Relaxed structures from a DFT study of these cases:
- bis(ethylcyclopentadienyl)ruthenium adsorbed on bare amorphous HfO2
- the reaction Ru(EtCp)2 → Ru(EtCp)* + EtCp* (Ru(EtCp)2 = bis(ethylcyclopentadienyl)ruthenium) on bare amorphous HfO2

They can include metastable forms and reference structures, such as a clean host or a free molecule. Learned potentials proposed many of the starting structures, and made any amorphous part.

A slab (C14H24Hf28O59Ru), relaxed in r2SCAN+rVV10 with the first 49 atoms held:
126
Lattice="11.0452 0 0 -0.3012 10.8186 0 0 0 32.5" pbc="T T F"
H 3.936 6.808 6
O 4.146 7.474 6.655
H 0.503 1.544 7.021
H 2.618 3.776 7.006
O 1.034 0.885 7.479
O 1.971 3.436 7.627
H 6.892 8.544 7.691
O 1.544 9.102 7.87
O 9.528 8.735 8.066
Hf 3.057 7.979 8.209
H 4.377 10.627 8.22
O 2.018 6.307 8.3
O 4.565 9.685 8.312
O 6.901 8.256 8.61
Hf -0.088 9.996 8.558
O 10.165 4.413 8.75
Hf 2.333 1.742 8.914
O 4.261 1.958 8.916
Hf 1.026 4.792 8.981
H 6.879 6.044 8.958
O 9.872 0.572 9.287
O 6.962 5.309 9.578
O 7.57 2.533 9.751
Hf 8.725 8.243 9.782
O 1.72 0.124 9.932
Hf 5.617 9.168 10.042
O 1.548 3.061 10.13
Hf 8.717 4.309 10.109
O 3.958 7.954 10.117
Hf 5.618 2.347 10.356
O 9.403 6.454 10.39
O 10.53 9.066 10.431
O 5.564 0.263 10.567
Hf 8.797 1.012 10.78
O 7.66 9.826 10.836
O 0.983 5.385 10.872
O 5.046 4.194 10.951
O 6.887 7.56 10.973
O 9.74 2.813 11.216
Hf 6.206 5.764 11.69
O 1.466 8.172 11.661
Hf 0.732 10.249 11.7
Hf -0.152 6.857 11.828
Hf 0.517 3.438 11.92
O 7.726 4.499 11.956
O 4.279 2.08 12.061
O 6.846 1.814 12.203
Hf 3.387 7.977 12.179
O 5.192 9.052 12.168
O 9.94 0.184 12.29
O 4.154 6.13 12.33
O 0.991 1.494 12.376
O 2.822 10.184 12.506
Hf 5.112 0.283 12.63
O 10.304 5.058 12.598
Hf 3.996 3.958 12.738
Hf 7.381 8.723 12.749
O 9.421 8.078 12.85
O 2.022 4.14 13.161
O 6.755 6.896 13.412
Hf 7.424 3.098 13.645
O 5.741 4.434 13.642
O 6.666 10.442 13.577
O 0.468 9.932 13.757
O 0.507 6.821 13.939
Hf 10.738 1.04 14.024
O -0.077 3.129 14.164
O 3.052 8.127 14.282
O 8.745 1.659 14.413
O 4.445 0.279 14.505
O 3.786 2.915 14.569
Hf 10.352 5.134 14.581
O 8.376 4.699 14.687
Hf 10.248 8.576 14.801
O 7.914 8.664 14.946
Hf 2.309 10.168 14.882
Hf 1.905 3.307 15.023
O 1.526 1.274 15.12
O 6.288 2.486 15.205
Hf 7.559 6.518 15.19
Hf 7.63 10.775 15.273
O 3.382 5.282 15.421
Hf 2.016 6.809 15.398
O 9.665 10.45 15.449
O 9.562 6.777 15.644
Hf 5.063 4.177 15.785
O 0.882 4.94 15.825
O 0.977 8.563 15.88
Hf 4.905 1.084 16.3
O 6.276 5.699 16.355
O 6.61 0.133 16.691
O 3.084 10.644 16.668
O 4.499 2.867 17.156
H 2.992 8.685 17.41
C 3.083 7.656 17.747
H 0.938 6.904 17.867
H 1.824 3.627 18.009
C 1.997 6.709 17.996
H 5.275 7.456 18.126
C 4.289 7.027 18.188
H 0.82 9.462 18.414
C 2.562 5.52 18.585
C 3.97 5.735 18.696
C 1.822 4.264 18.907
H 10.555 10.497 18.989
H 0.774 4.507 19.101
H 4.678 5.022 19.091
C 0.467 10.049 19.263
H 1.482 0.044 19.408
H 3.422 3.115 19.795
Ru 2.905 7.277 19.855
C 2.423 3.467 20.056
H 1.809 2.593 20.278
H 10.635 8.399 20.344
C 0.319 9.196 20.519
H 3.159 10.092 20.501
H 2.492 4.082 20.955
C 1.591 8.575 21.008
C 2.902 9.15 20.961
H -0.094 9.809 21.33
C 3.819 8.248 21.579
C 1.713 7.309 21.671
H 4.881 8.4 21.688
H 0.899 6.628 21.871
C 3.083 7.106 22.02
H 3.492 6.247 22.528

A slab (C14H24Hf28O59Ru), relaxed in r2SCAN+rVV10 with the first 49 atoms held:
126
Lattice="11.0452 0 0 -0.3012 10.8186 0 0 0 32.5" pbc="T T F"
H 3.936 6.808 6
O 4.146 7.474 6.655
H 0.503 1.544 7.021
H 2.618 3.776 7.006
O 1.034 0.885 7.479
O 1.971 3.436 7.627
H 6.892 8.544 7.691
O 1.544 9.102 7.87
O 9.528 8.735 8.066
Hf 3.057 7.979 8.209
H 4.377 10.627 8.22
O 2.018 6.307 8.3
O 4.565 9.685 8.312
O 6.901 8.256 8.61
Hf -0.088 9.996 8.558
O 10.165 4.413 8.75
Hf 2.333 1.742 8.914
O 4.261 1.958 8.916
Hf 1.026 4.792 8.981
H 6.879 6.044 8.958
O 9.872 0.572 9.287
O 6.962 5.309 9.578
O 7.57 2.533 9.751
Hf 8.725 8.243 9.782
O 1.72 0.124 9.932
Hf 5.617 9.168 10.042
O 1.548 3.061 10.13
Hf 8.717 4.309 10.109
O 3.958 7.954 10.117
Hf 5.618 2.347 10.356
O 9.403 6.454 10.39
O 10.53 9.066 10.431
O 5.564 0.263 10.567
Hf 8.797 1.012 10.78
O 7.66 9.826 10.836
O 0.983 5.385 10.872
O 5.046 4.194 10.951
O 6.887 7.56 10.973
O 9.74 2.813 11.216
Hf 6.206 5.764 11.69
O 1.466 8.172 11.661
Hf 0.732 10.249 11.7
Hf -0.152 6.857 11.828
Hf 0.517 3.438 11.92
O 7.726 4.499 11.956
O 4.279 2.08 12.061
O 6.846 1.814 12.203
Hf 3.387 7.977 12.179
O 5.192 9.052 12.168
O 9.93 0.157 12.29
O 4.129 6.118 12.347
O 0.966 1.485 12.354
O 2.828 10.203 12.494
Hf 5.114 0.278 12.629
O 10.297 5.046 12.589
Hf 7.384 8.718 12.749
Hf 3.974 3.949 12.754
O 9.416 8.071 12.856
O 2.005 4.134 13.205
O 6.747 6.897 13.417
Hf 7.411 3.093 13.649
O 6.664 10.428 13.587
O 5.721 4.441 13.66
O 0.478 9.884 13.763
O 0.496 6.836 13.884
Hf 10.721 1.012 14
O 10.948 3.105 14.19
O 3.07 8.169 14.247
O 8.739 1.642 14.411
O 4.452 0.329 14.504
Hf 10.35 5.118 14.564
O 3.732 3.021 14.674
O 8.374 4.684 14.691
Hf 10.26 8.56 14.806
O 7.941 8.658 14.949
Hf 2.351 10.196 14.89
O 1.529 1.204 15.023
Hf 1.828 3.231 15.128
O 6.268 2.465 15.165
Hf 7.574 6.518 15.194
Hf 2.01 6.814 15.288
Hf 7.642 10.758 15.276
O 9.685 10.441 15.459
O 9.577 6.759 15.627
O 0.924 5.011 15.748
O 3.494 5.502 15.698
Hf 5.072 4.248 15.835
O 1.023 8.455 15.94
Hf 4.968 1.134 16.311
O 6.342 5.716 16.41
O 6.639 0.134 16.699
O 3.08 10.745 16.664
H 10.581 1.809 16.967
H 8.277 2.665 16.994
O 4.679 2.904 17.221
H 2.218 1.745 17.322
C 0.116 2.559 17.485
C 1.567 2.572 17.6
H 9.04 4.926 17.627
C 8.219 2.981 18.039
H 7.194 3.31 18.213
C 10.643 3.672 18.223
C 9.212 4.096 18.326
C 1.918 3.691 18.441
H 8.412 2.111 18.671
H 2.928 3.959 18.705
C 0.714 4.355 18.803
H 9.044 4.514 19.322
H 0.638 5.249 19.406
Ru 0.673 2.289 19.546
H 1.537 10.471 19.84
H 9.894 10.636 19.78
C 10.857 0.457 20.345
C 1.235 0.362 20.386
C 1.722 1.405 21.233
C 10.468 1.563 21.161
H 9.457 1.899 21.337
H 2.76 1.599 21.453
H 2.031 4.538 21.586
C 0.603 2.158 21.717
H 10.795 3.928 22.5
C 1.894 4.152 22.597
C 0.631 3.304 22.678
H 2.78 3.571 22.855
H 1.84 4.995 23.287
H 0.523 2.909 23.696

A slab (C14H24Hf28O59Ru), relaxed in r2SCAN+rVV10 with the first 49 atoms held:
126
Lattice="11.0452 0 0 -0.3012 10.8186 0 0 0 32.5" pbc="T T F"
H 3.936 6.808 6
O 4.146 7.474 6.655
H 0.503 1.544 7.021
H 2.618 3.776 7.006
O 1.034 0.885 7.479
O 1.971 3.436 7.627
H 6.892 8.544 7.691
O 1.544 9.102 7.87
O 9.528 8.735 8.066
Hf 3.057 7.979 8.209
H 4.377 10.627 8.22
O 2.018 6.307 8.3
O 4.565 9.685 8.312
O 6.901 8.256 8.61
Hf -0.088 9.996 8.558
O 10.165 4.413 8.75
Hf 2.333 1.742 8.914
O 4.261 1.958 8.916
Hf 1.026 4.792 8.981
H 6.879 6.044 8.958
O 9.872 0.572 9.287
O 6.962 5.309 9.578
O 7.57 2.533 9.751
Hf 8.725 8.243 9.782
O 1.72 0.124 9.932
Hf 5.617 9.168 10.042
O 1.548 3.061 10.13
Hf 8.717 4.309 10.109
O 3.958 7.954 10.117
Hf 5.618 2.347 10.356
O 9.403 6.454 10.39
O 10.53 9.066 10.431
O 5.564 0.263 10.567
Hf 8.797 1.012 10.78
O 7.66 9.826 10.836
O 0.983 5.385 10.872
O 5.046 4.194 10.951
O 6.887 7.56 10.973
O 9.74 2.813 11.216
Hf 6.206 5.764 11.69
O 1.466 8.172 11.661
Hf 0.732 10.249 11.7
Hf -0.152 6.857 11.828
Hf 0.517 3.438 11.92
O 7.726 4.499 11.956
O 4.279 2.08 12.061
O 6.846 1.814 12.203
Hf 3.387 7.977 12.179
O 5.192 9.052 12.168
O 9.952 0.165 12.279
O 4.131 6.119 12.343
O 0.992 1.489 12.369
O 2.835 10.196 12.484
Hf 5.104 0.275 12.628
O 10.307 5.053 12.606
Hf 3.987 3.95 12.749
Hf 7.378 8.721 12.751
O 9.422 8.078 12.857
O 2.017 4.138 13.2
O 6.737 6.904 13.417
Hf 7.415 3.095 13.641
O 6.656 10.431 13.589
O 5.724 4.439 13.655
O 0.491 9.9 13.772
O 0.501 6.825 13.897
Hf 10.731 1.02 14.003
O -0.087 3.11 14.151
O 3.071 8.168 14.254
O 8.743 1.641 14.387
O 4.439 0.339 14.505
O 8.354 4.717 14.638
Hf 10.337 5.108 14.592
O 3.749 3.007 14.657
Hf 10.259 8.559 14.802
O 7.934 8.664 14.946
Hf 2.35 10.192 14.912
O 1.519 1.233 15.099
Hf 1.843 3.254 15.077
O 6.29 2.477 15.185
Hf 7.569 6.528 15.194
Hf 2.007 6.815 15.289
Hf 7.641 10.768 15.273
O 9.68 10.437 15.43
O 9.572 6.766 15.624
O 3.48 5.471 15.666
Hf 5.078 4.238 15.834
O 0.929 4.982 15.772
O 1.026 8.46 15.937
Hf 4.955 1.123 16.319
O 6.341 5.709 16.406
O 6.636 0.134 16.699
H 10.401 1.555 16.7
H 8.179 3.127 16.735
O 3.101 10.703 16.674
C 10.286 2.501 17.207
O 4.666 2.896 17.217
C 9.112 3.323 17.241
H 2.3 3.213 17.478
H 1.728 1.575 17.833
H 10.355 10.421 17.928
C 0.239 3.089 18.053
C 9.385 4.425 18.113
C 1.65 2.615 18.162
H 8.693 5.215 18.36
H 8.973 9.428 18.409
C 10.715 4.278 18.612
H 10.618 8.798 18.563
C 10.004 9.695 18.662
H 7.701 0.286 19.055
Ru 9.515 2.554 19.228
H 0.169 4.962 19.28
H 3.331 2.472 19.505
C 2.287 2.782 19.535
C 8.221 0.892 19.783
H 2.253 3.821 19.866
H 6.761 2.551 20.14
C 10.093 10.267 20.072
C 9.53 0.647 20.314
H 1.746 2.176 20.263
H 0.086 10.53 20.294
C 7.717 2.098 20.36
H 9.812 9.493 20.797
C 9.822 1.717 21.22
C 8.708 2.609 21.251
H 10.733 1.82 21.791
H 8.631 3.511 21.838

A slab (C14H24Hf28O59Ru), relaxed in r2SCAN+rVV10 with the first 49 atoms held:
126
Lattice="11.0452 0 0 -0.3012 10.8186 0 0 0 32.5" pbc="T T F"
H 3.936 6.808 6
O 4.146 7.474 6.655
H 0.503 1.544 7.021
H 2.618 3.776 7.006
O 1.034 0.885 7.479
O 1.971 3.436 7.627
H 6.892 8.544 7.691
O 1.544 9.102 7.87
O 9.528 8.735 8.066
Hf 3.057 7.979 8.209
H 4.377 10.627 8.22
O 2.018 6.307 8.3
O 4.565 9.685 8.312
O 6.901 8.256 8.61
Hf -0.088 9.996 8.558
O 10.165 4.413 8.75
Hf 2.333 1.742 8.914
O 4.261 1.958 8.916
Hf 1.026 4.792 8.981
H 6.879 6.044 8.958
O 9.872 0.572 9.287
O 6.962 5.309 9.578
O 7.57 2.533 9.751
Hf 8.725 8.243 9.782
O 1.72 0.124 9.932
Hf 5.617 9.168 10.042
O 1.548 3.061 10.13
Hf 8.717 4.309 10.109
O 3.958 7.954 10.117
Hf 5.618 2.347 10.356
O 9.403 6.454 10.39
O 10.53 9.066 10.431
O 5.564 0.263 10.567
Hf 8.797 1.012 10.78
O 7.66 9.826 10.836
O 0.983 5.385 10.872
O 5.046 4.194 10.951
O 6.887 7.56 10.973
O 9.74 2.813 11.216
Hf 6.206 5.764 11.69
O 1.466 8.172 11.661
Hf 0.732 10.249 11.7
Hf -0.152 6.857 11.828
Hf 0.517 3.438 11.92
O 7.726 4.499 11.956
O 4.279 2.08 12.061
O 6.846 1.814 12.203
Hf 3.387 7.977 12.179
O 5.192 9.052 12.168
O 9.943 0.187 12.288
O 4.155 6.131 12.33
O 0.994 1.496 12.377
O 2.822 10.181 12.512
Hf 5.121 0.285 12.629
O 10.303 5.058 12.6
Hf 3.991 3.959 12.733
O 9.42 8.08 12.846
Hf 7.382 8.721 12.75
O 2.018 4.147 13.163
O 6.756 6.894 13.414
Hf 7.425 3.099 13.645
O 5.739 4.435 13.641
O 6.668 10.443 13.576
O 0.466 9.934 13.754
O 0.504 6.821 13.945
Hf 10.741 1.042 14.025
O -0.075 3.131 14.168
O 3.049 8.121 14.283
O 8.747 1.661 14.41
O 4.444 0.291 14.496
O 3.784 2.924 14.557
Hf 10.351 5.136 14.586
O 8.371 4.701 14.691
Hf 10.246 8.575 14.799
O 7.912 8.664 14.946
Hf 2.311 10.166 14.867
Hf 1.906 3.312 15.027
O 1.53 1.276 15.123
O 6.287 2.482 15.201
Hf 7.552 6.519 15.198
Hf 7.635 10.777 15.272
O 3.376 5.281 15.444
Hf 2.014 6.812 15.413
O 9.666 10.451 15.446
O 9.556 6.778 15.647
Hf 5.06 4.173 15.776
O 0.879 4.94 15.836
O 0.969 8.568 15.873
Hf 4.909 1.074 16.295
O 6.26 5.704 16.362
O 6.616 0.132 16.691
O 3.1 10.616 16.653
O 4.482 2.855 17.138
H 2.963 8.606 17.298
C 2.998 7.609 17.73
H 0.815 6.967 17.874
C 1.857 6.762 18.086
H 5.162 7.396 18.234
H 0.778 9.763 18.2
H 0.839 0.681 18.255
C 4.16 7.008 18.318
C 2.364 5.669 18.86
C 0.662 10.611 18.876
C 3.778 5.819 19.012
H 3.055 0.164 19.147
H 4.804 3.979 19.137
H 6.596 5.701 19.167
H 1.774 4.859 19.262
H -0.253 10.476 19.459
C 4.68 4.878 19.749
C 1.885 10.76 19.772
Ru 2.737 7.575 19.864
C 6.042 5.472 20.08
H 2.052 0.8 20.442
C 2.193 9.559 20.611
H 4.172 4.557 20.664
H 6.638 4.768 20.662
H 5.94 6.394 20.657
H 0.206 8.57 20.909
H 4.409 9.712 20.884
C 1.266 8.59 21.114
C 3.489 9.187 21.1
C 1.98 7.638 21.903
C 3.359 8.008 21.898
H 1.553 6.783 22.406
H 4.159 7.485 22.401

A slab (C14H24Hf28O59Ru), relaxed in r2SCAN+rVV10 with the first 49 atoms held:
126
Lattice="11.0452 0 0 -0.3012 10.8186 0 0 0 32.5" pbc="T T F"
H 3.936 6.808 6
O 4.146 7.474 6.655
H 0.503 1.544 7.021
H 2.618 3.776 7.006
O 1.034 0.885 7.479
O 1.971 3.436 7.627
H 6.892 8.544 7.691
O 1.544 9.102 7.87
O 9.528 8.735 8.066
Hf 3.057 7.979 8.209
H 4.377 10.627 8.22
O 2.018 6.307 8.3
O 4.565 9.685 8.312
O 6.901 8.256 8.61
Hf -0.088 9.996 8.558
O 10.165 4.413 8.75
Hf 2.333 1.742 8.914
O 4.261 1.958 8.916
Hf 1.026 4.792 8.981
H 6.879 6.044 8.958
O 9.872 0.572 9.287
O 6.962 5.309 9.578
O 7.57 2.533 9.751
Hf 8.725 8.243 9.782
O 1.72 0.124 9.932
Hf 5.617 9.168 10.042
O 1.548 3.061 10.13
Hf 8.717 4.309 10.109
O 3.958 7.954 10.117
Hf 5.618 2.347 10.356
O 9.403 6.454 10.39
O 10.53 9.066 10.431
O 5.564 0.263 10.567
Hf 8.797 1.012 10.78
O 7.66 9.826 10.836
O 0.983 5.385 10.872
O 5.046 4.194 10.951
O 6.887 7.56 10.973
O 9.74 2.813 11.216
Hf 6.206 5.764 11.69
O 1.466 8.172 11.661
Hf 0.732 10.249 11.7
Hf -0.152 6.857 11.828
Hf 0.517 3.438 11.92
O 7.726 4.499 11.956
O 4.279 2.08 12.061
O 6.846 1.814 12.203
Hf 3.387 7.977 12.179
O 5.192 9.052 12.168
O 9.955 0.167 12.278
O 4.135 6.121 12.343
O 0.993 1.492 12.366
O 2.834 10.194 12.485
Hf 5.107 0.277 12.628
O 10.299 5.053 12.6
Hf 3.985 3.949 12.747
Hf 7.378 8.721 12.752
O 9.419 8.081 12.855
O 2.016 4.149 13.201
O 6.744 6.901 13.418
Hf 7.415 3.094 13.642
O 6.659 10.433 13.587
O 5.723 4.438 13.653
O 0.491 9.902 13.773
O 0.492 6.826 13.895
Hf 10.737 1.027 14.002
O -0.083 3.118 14.152
O 3.063 8.158 14.257
O 8.745 1.644 14.383
O 4.44 0.326 14.504
O 3.752 2.989 14.642
Hf 10.324 5.108 14.585
O 8.346 4.707 14.668
Hf 10.25 8.561 14.801
O 7.931 8.666 14.949
Hf 2.345 10.195 14.907
O 1.529 1.248 15.09
Hf 1.854 3.279 15.082
O 6.286 2.472 15.181
Hf 7.558 6.529 15.203
Hf 1.987 6.811 15.289
Hf 7.642 10.773 15.273
O 9.682 10.441 15.425
O 3.431 5.41 15.646
O 9.562 6.767 15.624
Hf 5.071 4.224 15.825
O 0.895 4.994 15.782
O 1.009 8.454 15.942
Hf 4.947 1.116 16.314
O 6.301 5.723 16.397
H 10.507 1.566 16.621
O 6.628 0.132 16.693
O 3.091 10.699 16.673
H 8.12 2.879 16.827
C 10.303 2.458 17.195
O 4.658 2.889 17.209
C 9.039 3.119 17.342
H 2.226 3.436 17.446
H 1.837 1.73 17.785
H 8.545 9.804 17.924
C 1.665 2.755 18.13
C 0.209 3.08 18.073
H 10.281 9.871 18.215
C 9.208 4.154 18.314
H 8.436 4.831 18.649
H 9.422 7.588 18.675
C 9.311 9.756 18.707
C 10.565 4.131 18.759
Ru 9.633 2.2 19.221
H 7.228 0.563 19.337
H 3.381 2.733 19.433
C 9.236 8.39 19.393
C 2.32 2.968 19.489
H -0.047 4.803 19.484
C 9.383 0.077 19.651
H 2.219 4.004 19.818
H 8.255 8.231 19.843
C 8.142 0.754 19.88
H 1.837 2.33 20.231
H 9.985 8.313 20.184
H 0.332 0.332 20.634
C 10.344 0.637 20.555
C 8.336 1.725 20.909
C 9.701 1.653 21.328
H 7.586 2.395 21.3
H 10.161 2.254 22.097

A slab (C14H24Hf28O59Ru), relaxed in r2SCAN+rVV10 with the first 49 atoms held:
126
Lattice="11.0452 0 0 -0.3012 10.8186 0 0 0 32.5" pbc="T T F"
H 3.936 6.808 6
O 4.146 7.474 6.655
H 0.503 1.544 7.021
H 2.618 3.776 7.006
O 1.034 0.885 7.479
O 1.971 3.436 7.627
H 6.892 8.544 7.691
O 1.544 9.102 7.87
O 9.528 8.735 8.066
Hf 3.057 7.979 8.209
H 4.377 10.627 8.22
O 2.018 6.307 8.3
O 4.565 9.685 8.312
O 6.901 8.256 8.61
Hf -0.088 9.996 8.558
O 10.165 4.413 8.75
Hf 2.333 1.742 8.914
O 4.261 1.958 8.916
Hf 1.026 4.792 8.981
H 6.879 6.044 8.958
O 9.872 0.572 9.287
O 6.962 5.309 9.578
O 7.57 2.533 9.751
Hf 8.725 8.243 9.782
O 1.72 0.124 9.932
Hf 5.617 9.168 10.042
O 1.548 3.061 10.13
Hf 8.717 4.309 10.109
O 3.958 7.954 10.117
Hf 5.618 2.347 10.356
O 9.403 6.454 10.39
O 10.53 9.066 10.431
O 5.564 0.263 10.567
Hf 8.797 1.012 10.78
O 7.66 9.826 10.836
O 0.983 5.385 10.872
O 5.046 4.194 10.951
O 6.887 7.56 10.973
O 9.74 2.813 11.216
Hf 6.206 5.764 11.69
O 1.466 8.172 11.661
Hf 0.732 10.249 11.7
Hf -0.152 6.857 11.828
Hf 0.517 3.438 11.92
O 7.726 4.499 11.956
O 4.279 2.08 12.061
O 6.846 1.814 12.203
Hf 3.387 7.977 12.179
O 5.192 9.052 12.168
O 9.964 0.167 12.28
O 4.134 6.128 12.34
O 0.995 1.494 12.362
O 2.834 10.204 12.543
O 10.291 5.046 12.585
Hf 5.13 0.294 12.655
Hf 3.973 3.955 12.738
Hf 7.382 8.716 12.746
O 9.42 8.075 12.846
O 2.002 4.171 13.191
O 6.745 6.896 13.416
O 5.721 4.437 13.645
O 6.676 10.438 13.564
Hf 7.401 3.092 13.657
O 0.49 9.89 13.76
O 0.493 6.819 13.889
Hf 10.76 1.031 14.008
O -0.08 3.119 14.191
O 3.058 8.134 14.259
O 8.771 1.665 14.378
O 4.479 0.32 14.557
O 3.751 2.994 14.599
Hf 10.32 5.116 14.564
O 8.349 4.688 14.697
Hf 10.246 8.553 14.802
Hf 2.346 10.186 14.826
O 7.932 8.666 14.938
O 1.558 1.247 15.052
Hf 1.87 3.298 15.089
O 6.276 2.448 15.185
Hf 7.542 6.518 15.201
Hf 7.681 10.788 15.238
Hf 1.975 6.8 15.304
O 9.702 10.445 15.435
O 9.55 6.762 15.615
O 3.378 5.336 15.656
Hf 5.066 4.167 15.812
O 0.852 5 15.802
O 0.98 8.437 15.926
Hf 4.978 1.028 16.439
O 6.257 5.711 16.36
O 3.069 10.585 16.642
O 6.748 0.172 16.694
H 5.383 8.511 16.852
H 0.693 2.698 17.214
O 4.657 2.839 17.209
H 2.523 2.91 17.213
H 0.261 0.157 17.465
C 1.608 2.721 17.829
H 3.473 6.936 17.919
C 5.055 8.524 17.882
C 1.006 0.269 18.241
H 1.356 4.829 18.291
C 3.989 7.747 18.417
C 1.759 1.388 18.475
Ru 3.425 9.834 18.621
C 1.537 3.889 18.812
H 6.385 10.06 18.789
C 5.564 9.374 18.904
C 1.16 10.033 19.116
H 0.644 9.093 19.259
H 2.476 3.969 19.36
C 2.747 1.056 19.49
H 0.734 3.723 19.531
C 3.839 8.13 19.796
H 3.397 1.775 19.969
C 2.083 10.61 20.044
C 4.823 9.129 20.106
H 3.123 7.717 20.493
H 5.437 0.963 20.83
H 7.038 0.236 20.94
H 2.318 10.249 21.036
C 6.053 0.272 21.407
C 5.112 9.708 21.455
H 5.777 9.016 21.987
H 4.189 9.738 22.04
H 6.179 0.675 22.412

A slab (C14H24Hf28O59Ru), relaxed in r2SCAN+rVV10 with the first 49 atoms held:
126
Lattice="11.0452 0 0 -0.3012 10.8186 0 0 0 32.5" pbc="T T F"
H 3.936 6.808 6
O 4.146 7.474 6.655
H 0.503 1.544 7.021
H 2.618 3.776 7.006
O 1.034 0.885 7.479
O 1.971 3.436 7.627
H 6.892 8.544 7.691
O 1.544 9.102 7.87
O 9.528 8.735 8.066
Hf 3.057 7.979 8.209
H 4.377 10.627 8.22
O 2.018 6.307 8.3
O 4.565 9.685 8.312
O 6.901 8.256 8.61
Hf -0.088 9.996 8.558
O 10.165 4.413 8.75
Hf 2.333 1.742 8.914
O 4.261 1.958 8.916
Hf 1.026 4.792 8.981
H 6.879 6.044 8.958
O 9.872 0.572 9.287
O 6.962 5.309 9.578
O 7.57 2.533 9.751
Hf 8.725 8.243 9.782
O 1.72 0.124 9.932
Hf 5.617 9.168 10.042
O 1.548 3.061 10.13
Hf 8.717 4.309 10.109
O 3.958 7.954 10.117
Hf 5.618 2.347 10.356
O 9.403 6.454 10.39
O 10.53 9.066 10.431
O 5.564 0.263 10.567
Hf 8.797 1.012 10.78
O 7.66 9.826 10.836
O 0.983 5.385 10.872
O 5.046 4.194 10.951
O 6.887 7.56 10.973
O 9.74 2.813 11.216
Hf 6.206 5.764 11.69
O 1.466 8.172 11.661
Hf 0.732 10.249 11.7
Hf -0.152 6.857 11.828
Hf 0.517 3.438 11.92
O 7.726 4.499 11.956
O 4.279 2.08 12.061
O 6.846 1.814 12.203
Hf 3.387 7.977 12.179
O 5.192 9.052 12.168
O 9.924 0.188 12.295
O 4.159 6.13 12.32
O 0.972 1.492 12.369
O 2.804 10.189 12.543
Hf 5.163 0.297 12.64
O 10.314 5.05 12.597
Hf 7.39 8.717 12.742
Hf 4.009 3.95 12.764
O 9.411 8.081 12.832
O 2.041 4.093 13.153
O 6.759 6.894 13.41
O 6.711 10.46 13.538
Hf 7.447 3.134 13.63
O 5.75 4.442 13.643
O 0.465 9.936 13.72
Hf 10.718 1.055 14.009
O 0.48 6.857 13.953
O -0.055 3.141 14.213
O 3.062 8.104 14.268
O 8.739 1.677 14.41
O 4.532 0.101 14.524
O 3.812 2.83 14.65
Hf 10.377 5.174 14.582
O 8.398 4.726 14.669
Hf 2.328 10.048 14.733
Hf 10.266 8.565 14.785
O 7.909 8.677 14.938
O 1.57 1.22 15.015
Hf 1.918 3.362 15.078
O 6.301 2.538 15.186
Hf 7.58 6.545 15.191
O 3.368 5.223 15.298
Hf 7.635 10.777 15.253
O 9.671 10.458 15.426
Hf 2.067 6.807 15.555
O 9.569 6.8 15.667
Hf 5.074 4.244 15.811
O 0.896 5.002 15.835
O 0.992 8.648 15.821
Hf 4.925 1.234 16.191
O 6.328 5.696 16.347
O 3.19 0.134 16.607
O 6.591 0.227 16.631
H 5.759 8.574 17.016
Ru 1.543 1.205 17.087
O 4.626 2.935 17.202
H 9.8 2.124 17.286
H 2.867 8.937 17.474
C 3.048 7.886 17.65
H 0.687 3.899 17.849
C 10.696 1.929 17.86
C 2.041 6.897 17.943
H 0.978 7.092 18.043
C 4.302 7.334 17.976
C 5.59 8.089 17.986
C 0.683 2.864 18.152
H 6.414 7.392 18.159
H 10.25 10.569 18.34
C 2.723 5.756 18.435
C 0.033 0.688 18.454
C 4.093 6.021 18.45
H 2.265 4.831 18.743
H 4.868 5.336 18.768
H 4.794 9.889 18.898
C 1.683 2.202 18.959
C 5.597 9.169 19.072
H 6.539 9.719 19.081
C 1.274 0.856 19.173
H 2.61 2.64 19.3
H 1.589 9.66 19.448
H 3.055 0.038 19.976
C 1.686 10.624 19.957
H 5.437 8.721 20.055
H 0.083 10.265 21.38
C 1.145 10.516 21.384
H 1.564 0.641 21.919
H 1.675 9.74 21.937
